{"compound": "CNTi2", "space_group": "P4/mmm, tetragonal", "system": "carbon 1s core state, reference: graphite, in space group 194", "method": "DFT-r2SCAN", "core-electron binding energy (CEBE) measured from the Fermi level [eV]": 281.88, "core-electron binding energy shift (ΔCEBE) [eV]": -2.52, "initial-state contribution to the core-level shift [eV]": -1.16, "final-state screening contribution to the chemical shift [eV]": -1.36}
{"compound": "In2Ir", "space_group": "Fddd, orthorhombic", "system": "iridium 4f core state, reference: iridium, in space group 225", "method": "DFT-r2SCAN", "core-electron binding energy (CEBE) measured from the Fermi level [eV]": 59.51, "core-electron binding energy shift (ΔCEBE) [eV]": -1.29, "initial-state contribution to the core-level shift [eV]": -1.47, "final-state screening contribution to the chemical shift [eV]": 0.18}
{"compound": "CaFe2Si2", "space_group": "I4/mmm, tetragonal", "system": "silicon 2p core state, reference: silicon, in space group 227", "method": "DFT-r2SCAN", "core-electron binding energy (CEBE) measured from the Fermi level [eV]": 98.18, "core-electron binding energy shift (ΔCEBE) [eV]": -0.61, "initial-state contribution to the core-level shift [eV]": -0.23, "final-state screening contribution to the chemical shift [eV]": -0.37}
{"compound": "SrFeGa3", "space_group": "Pm-3m", "system": "Ga 2p core level, reference: gallium, in space group 64", "method": "DFT-r2SCAN", "core-electron binding energy (CEBE) measured from the Fermi level [eV]": 1116.50, "core-electron binding energy shift (ΔCEBE) [eV]": 0.10, "initial-state contribution to the core-level shift [eV]": 0.09, "final-state screening contribution to the chemical shift [eV]": 0.01}
{"compound": "titanium arsenide (TiAs)", "space_group": "P6_3/mmc, hexagonal", "system": "arsenic 3d core state, reference: arsenic, in space group 166", "method": "DFT-r2SCAN", "core-electron binding energy (CEBE) measured from the Fermi level [eV]": 40.49, "core-electron binding energy shift (ΔCEBE) [eV]": -1.21, "initial-state contribution to the core-level shift [eV]": -1.17, "final-state screening contribution to the chemical shift [eV]": -0.05}
{"compound": "Rh2Sn", "space_group": "Pnma", "system": "Sn 3d core level, reference: white tin, in space group 141", "method": "DFT-r2SCAN", "core-electron binding energy (CEBE) measured from the Fermi level [eV]": 484.88, "core-electron binding energy shift (ΔCEBE) [eV]": -0.02, "initial-state contribution to the core-level shift [eV]": -0.34, "final-state screening contribution to the chemical shift [eV]": 0.31}
{"compound": "Ba5Ge3F", "space_group": "I4/mcm", "system": "F 1s core level", "method": "DFT-HSE06", "core-electron binding energy (CEBE) measured from the Fermi level [eV]": 683.86}
{"compound": "D022 niobium trialuminide", "space_group": "I4/mmm, tetragonal", "system": "aluminum 2p3/2 core state", "method": "DFT-HSE06", "remark": "The crystal has few states at the Fermi level, so the lifted electron may raise that level in the supercell, and the energy with it. In r2SCAN such crystals' lines lay up to 0.8 eV above those with the electron taken out", "core-electron binding energy (CEBE) measured from the Fermi level [eV]": 72.63}
{"compound": "Mg2Si10Sr11", "space_group": "C2/m, monoclinic", "system": "magnesium 2p core state, reference: magnesium, in space group 194", "method": "DFT-r2SCAN", "core-electron binding energy (CEBE) measured from the Fermi level [eV]": 49.78, "core-electron binding energy shift (ΔCEBE) [eV]": 0.28, "initial-state contribution to the core-level shift [eV]": -0.06, "final-state screening contribution to the chemical shift [eV]": 0.34}
{"compound": "β-lead dioxide", "system": "oxygen 1s core state, reference: IrO2, in space group 136", "method": "DFT-r2SCAN", "core-electron binding energy (CEBE) measured from the Fermi level [eV]": 527.16, "core-electron binding energy shift (ΔCEBE) [eV]": -2.84, "initial-state contribution to the core-level shift [eV]": -3.01, "final-state screening contribution to the chemical shift [eV]": 0.16}
{"compound": "Al12W", "space_group": "Im-3, cubic", "system": "tungsten 4f core state, reference: tungsten, in space group 229", "method": "DFT-r2SCAN", "core-electron binding energy (CEBE) measured from the Fermi level [eV]": 30.16, "core-electron binding energy shift (ΔCEBE) [eV]": -1.24, "initial-state contribution to the core-level shift [eV]": -1.12, "final-state screening contribution to the chemical shift [eV]": -0.11}
{"compound": "hafnium tritelluride (HfTe3)", "space_group": "P2_1/m, monoclinic", "system": "tellurium 3d core state, reference: NiTe2, in space group 164", "method": "DFT-r2SCAN", "core-electron binding energy (CEBE) measured from the Fermi level [eV]": 572.13, "core-electron binding energy shift (ΔCEBE) [eV]": -0.49, "initial-state contribution to the core-level shift [eV]": -0.89, "final-state screening contribution to the chemical shift [eV]": 0.39}
{"compound": "Nb5Se4", "space_group": "I4/m, tetragonal", "system": "selenium 3d5/2 core state", "method": "DFT-HSE06", "core-electron binding energy (CEBE) measured from the Fermi level [eV]": 54.78}
{"compound": "indium monotelluride-II", "system": "tellurium 3d5/2 core state", "method": "DFT-HSE06", "core-electron binding energy (CEBE) measured from the Fermi level [eV]": 569.76}
{"compound": "Ca2GePd3", "space_group": "R-3m, rhombohedral", "system": "palladium 3d core state, reference: palladium, in space group 225", "method": "DFT-r2SCAN", "core-electron binding energy (CEBE) measured from the Fermi level [eV]": 336.55, "core-electron binding energy shift (ΔCEBE) [eV]": 1.47, "initial-state contribution to the core-level shift [eV]": 0.76, "final-state screening contribution to the chemical shift [eV]": 0.71}
{"compound": "NbReSi", "space_group": "P-62m, hexagonal", "system": "silicon 2p core state, reference: silicon, in space group 227", "method": "DFT-r2SCAN", "core-electron binding energy (CEBE) measured from the Fermi level [eV]": 99.23, "core-electron binding energy shift (ΔCEBE) [eV]": 0.44, "initial-state contribution to the core-level shift [eV]": 0.56, "final-state screening contribution to the chemical shift [eV]": -0.12}